DFT results

Q: What does rev-vdW-DF2 give for the Pb$_\text{Ta}$ defect (site 2 of 2) in 6R-TaS$_2$ in R3m (1 in 8) (remark: doubtful: it includes the strain energy of another functional's geometry)?
A: The substitution energy is 4.95 eV.

Q: What does DFT (PBEsol) give for Pt substituting for Si in SiC2N4 in Pn-3m (1 in 8) (remark: doubtful: the cell isn't fully relaxed)?
A: The substitution energy is 9.12 eV.

Q: What does rev-vdW-DF2 give for the As$_\text{Bi}$ defect (site 2 of 2) in monoclinic SrBiO$_3$ in C2/c (1 in 8) (remark: doubtful: it includes the strain energy of another functional's geometry)?
A: The substitution energy is -0.36 eV.

Task: estimate the PET-OMat-S (machine-learned potential) result for the Be$_\text{Sn}$ defect in α-SnS (1 in 16).
Answer: substitution energy -0.38 eV

Q: What does DFT (r2SCAN) give for the Pt$_\text{Ti}$ defect in hexagonal TiB$_2$ (1 in 8)?
A: The substitution energy is 5.59 eV.

Task: estimate the DFT (r2SCAN) result for the Te$_\text{Se}$ defect (next to 3 Ba and 3 La) in trigonal BaLa$_2$Se$_3$ in P$\bar{3}$m1 (1 in 12).
Answer: substitution energy 0.86 eV

Q: What does DFT (r2SCAN) give for Au substituting for Pd in Hf2PdAg3 in P4mm (1 in 4)?
A: The substitution energy is 0.42 eV.

Q: What does BEEF-vdW give for the Se$_\text{S}$ defect in 2H-WS$_2$ (1 in 16)?
A: The substitution energy is 0.53 eV.

Task: estimate the r2SCAN-L result for Be substituting for Au in Au3Cu in Pm-3m (1 in 24) (remark: doubtful: it includes the strain energy of another functional's geometry).
Answer: substitution energy 0.41 eV

Q: What does hybrid DFT (HSE06) give for Se substituting for P (site 1 of 2) in Sc4P3Te in P63/mmc (1 in 18)?
A: The substitution energy is -0.45 eV.

Q: What does DFT-LDA give for the Ga$_\text{Ge}$ defect in hexagonal Bi$_2$Ge$_3$O$_9$ in P6$_3$/m (1 in 6) (remark: doubtful: it includes the strain energy of another functional's geometry)?
A: The substitution energy is 1.45 eV.

Q: What does PET-MAD-S 1.6 (machine-learned potential) give for the Zn$_\text{Cu}$ defect in orthorhombic Cu$_2$HgGeS$_2$Te$_2$ in Fmm2 (1 in 8)?
A: The substitution energy is -0.49 eV.